First-principles data

We ran rev-vdW-DF2 on neutral nitrogen in an interstitial position (N$_{i}$) in NaCl-type LaSe (32 atoms per supercell) and found that its DOS within ~0.4 eV of E$_{F}$ is 0.439 states/eV per atom.

We ran PBE+D3(BJ) on an oxygen-on-sulfur substitution (O$_{S}$) in orthorhombic SiS$_{2}$ (Ibam, orthorhombic) (sublattice concentration 1/24) and found that its substitution energy E$_{sub}$ is -2.40 eV.

When a magnesium-on-gallium substitution (Mg$_{Ga}$) (next to 4 As) in Ga$_{2}$AlSbAs$_{2}$ (Imm2, orthorhombic) (sublattice concentration 1/10) is calculated with PBEsol, the unit-cell edge length a is 4.142 angstrom, the b-axis lattice constant is 4.126 angstrom, the lattice parameter c is 17.51 angstrom, the doped-site bond distance d$_{avg}$, averaged over the 4 nearest neighbours is 2.591 angstrom and the volume change per atom is 0.841 %.

When HfTi$_{3}$NbN$_{5}$ (Imm2, orthorhombic) is calculated with revTPSS, the calculated energy band gap is 0.00 eV.

We ran PBEsol on the (1 0 0) facet of θ-Al$_{2}$O$_{3}$ (5.8 Å slab) and found that its calculated minimum direct band gap is 4.396 eV. Experimentally, bulk Al2O3 (sapphire, R-3c) has a band gap of 9.0 eV (300 K).

We ran r²SCAN on the (1 0 1) facet of rutile GeO$_{2}$ (4.8 Å slab) and found that its average nearest-neighbour interatomic distance is 1.738 angstrom, its vertical distance between the film's topmost and bottommost nuclei is 4.143 angstrom and its shortest interatomic distance is 1.734 angstrom.

We ran WC on Ni$_{3}$Al$_{4}$ (C2/m, monoclinic) and found that its calculated energy band gap is 0.00 eV.

We ran PBEsol on the (1 0 0) facet of HfO$_{2}$ (P4$_{2}$/nmc, tetragonal) (8.9 Å slab) and found that its CBM depth below vacuum is 1.88 eV. When HfO2 (phase not stated) is measured, the electron affinity is 2.5 eV.